CrB/Ge (110) interface; r²SCAN; interface energy 1.91 J/m²
NiZn/GaAs (100) interface; r²SCAN; interface energy 0.95 J/m²
TiSi₂/Ga₂AsP (001) interface; r²SCAN; interface energy 1.10 J/m²
Dy on ZnSe(110); r²SCAN; interface energy -4.34 J/m²
Y5Ge3 on ZnO(000-1); r²SCAN; interface energy -4.76 J/m²
ScAl3 on ZnO(000-1); r²SCAN; interface energy -4.75 J/m²
W₂B/Si (100) interface; r²SCAN; interface energy 1.60 J/m²
Ag₃Sb/AlGaN₂ (0001̄) interface; r²SCAN; interface energy 1.91 J/m²
NbCr2 on GaN(000-1); r²SCAN; interface energy 1.45 J/m²
NiSi₂/AlAs (001) interface; r²SCAN; interface energy 0.90 J/m²
Cd/diamond (110) interface; r²SCAN; interface energy 4.66 J/m²
Ti₅Si₃/Si (111) interface; r²SCAN; interface energy 1.16 J/m²
C49-TiSi2 on Si(111), with segregated P; r²SCAN; interface energy 1.12 J/m²
VGe₂/diamond (100) interface; r²SCAN; interface energy 4.23 J/m²
YIr/Ga₂AsSb (110) interface; r²SCAN; interface energy -0.21 J/m²
MgAu/3C-SiC (110) interface; r²SCAN; interface energy 2.00 J/m²
YPt₃/c-BN (001) interface; r²SCAN; interface energy 3.36 J/m²
YCu₅/GaN (0001̄) interface; r²SCAN; interface energy 1.16 J/m²
Ni₃Sb/CdSe (0001̄) interface; r²SCAN; interface energy 0.31 J/m²
NbAu₂/Si (111) interface; r²SCAN; interface energy 0.75 J/m²
NiGe/H-terminated diamond (111) interface; r²SCAN; interface energy 0.53 J/m²
ZrNi on GaN(10-10); r²SCAN; interface energy 0.02 J/m²
V3Si on Si(001), with segregated Ge; r²SCAN; interface energy 1.16 J/m²
RuB2 on ZnO(000-1); r²SCAN; interface energy 0.83 J/m²